DFT results

Au2 Sn3 Sr3 (Cmcm) was studied in r2SCAN meta-GGA, where its DOS at the Fermi level equals 0.40 per eV per atom.
Within r2SCAN meta-GGA, Au2 Sn2 Sr1 (I4/mmm) is found to have a DOS at the Fermi level of 0.39 per eV per atom.
Within r2SCAN meta-GGA, La2 Pd3 Zn6 (P6̄2m) is found to have a DOS at the Fermi level of 0.51 per eV per atom.
Within r2SCAN meta-GGA, Au4 Ba8 Ca1 (C2/m) is found to have a DOS at the Fermi level of 0.85 per eV per atom.